Computed values

tetragonal calcium wolframate (001) surface, sites: 1
functional: the study of adsorption in the RPA (on RPBE's orbitals and r2SCAN's structures)
E_ads(F) from the RPA: 1.87 eV